Computed values

## (010)-oriented OsTe2 surface (space group Pnnm), d_slab = 9.6 Å
HSEsol results
remark: doubtful: it includes the strain energy of another functional's geometry
surface formation energy: 1.4 J m-2

## (11-20)-oriented HfTiV2N4 surface (space group R3m), d_slab = 4.5 Å
DFT-PBEsol results
surface formation energy: 2.6 J m-2

## (11-20)-oriented AuAg3In surface (space group R3m), d_slab = 5.9 Å
DFT-HSE06 results
remark: doubtful: it includes the strain energy of another functional's geometry
surface formation energy: 0.7 J m-2

## Pt5Au (space group P4/mmm), (110) surface, 5.9 Å film
PET-OMAD-S (machine-learned potential) results
surface formation energy: 1.9 J m-2

## (100)-oriented BaCaZnP2 surface (space group Cmc21), d_slab = 6.3 Å
r2SCAN+rVV10 results
surface formation energy: 1.1 J m-2

## (110)-oriented Ti2InAl surface (space group P4/mmm), d_slab = 6.1 Å
MACE-MPA-0 (machine-learned potential) results
surface formation energy: 1.4 J m-2

## (110)-oriented MnCo4Al5 surface (space group P4/mmm), d_slab = 6.0 Å
optPBE-vdW results
remark: doubtful: it includes the strain energy of another functional's geometry
surface formation energy: 2.1 J m-2

## CdZn2Se3 (space group Cc), (010) surface, 18.4 Å film
r2SCAN+D4 results
surface formation energy: 0.5 J m-2

## (110)-oriented Co2Pt surface (space group I4/mmm), d_slab = 7.4 Å
DFT-r2SCAN results
surface formation energy: 2.2 J m-2

## (010)-oriented Ag7Zn2Ga2 surface (space group Imm2), d_slab = 17.6 Å
BLYP results
remark: doubtful: it includes the strain energy of another functional's geometry
surface formation energy: 0.4 J m-2

## (001)-oriented PbTe2 surface (space group Pa-3), d_slab = 15.3 Å
DFT-HSE06 results
remark: doubtful: it includes the strain energy of another functional's geometry
surface formation energy: 0.1 J m-2

## Y2ScAlN4 (space group C2/m), (010) surface, 8.1 Å film
DFT-PBEsol results
surface formation energy: 2.3 J m-2